Calculated properties

formula	space group	theory	ΔEf [eV/atom]
Ca₃Sn₂N₂	P2₁/m, No. 11	HSE06 hybrid DFT	-0.59
Sc₃AsS₂	P3̄m1, No. 164	r2SCAN meta-GGA	-1.95
LaMg₄Zn₂	P4₂/mnm, No. 136	r2SCAN meta-GGA	-0.19
Ba₂(O₂)F₂	C2/m, No. 12	r2SCAN meta-GGA	-3.12
BaV3O8	P21/m	r2SCAN meta-GGA	-2.81
Ba₃Nb₂O₇	I4/mmm, No. 139	HSE06 hybrid DFT	-2.85
Rb2Cd5As4	Cmcm	r2SCAN+rVV10	-0.40
Ta2Mn	I4/mmm	r2SCAN meta-GGA	-0.07
Y₄CN	C2/m, No. 12	r2SCAN meta-GGA	-0.83
LaRuSi₃	I4mm, No. 107	r2SCAN meta-GGA	-0.73
Sc2MgGa2	P4/mbm	r2SCAN meta-GGA	-0.57
MoRu3	P63/mmc	r2SCAN meta-GGA	-0.05
BaTmCo4O7	P1	r2SCAN+U+rVV10	-2.05
Na8SnO6	P63cm	r2SCAN meta-GGA	-1.56
Y₅Cu₂Bi	I4/mcm, No. 140	r2SCAN meta-GGA	-0.41
CaNb₃O₆	Immm, No. 71	r2SCAN+rVV10	-2.93
La₄S₃	Cmmm, No. 65	r2SCAN meta-GGA	-2.03
CaIn₂O₄ (calcium indate)	Pnma, No. 62	HSE06 hybrid DFT	-2.04
LiCoSbO4	Imma	r2SCAN+U+rVV10	-1.73
CuIn₂PS₂	I4̄m2, No. 119	HSE06 hybrid DFT	-0.52
Cu₂ZnIn₂Se₅	C222₁, No. 20	HSE06 hybrid DFT	-0.65
La2W2N5H	Amm2	r2SCAN meta-GGA	-1.12
Ag₃PS₄ (silver thiophosphate)	Pmn2₁, No. 31	r2SCAN meta-GGA	-0.27
CsGaS3	P21/c	r2SCAN meta-GGA	-1.00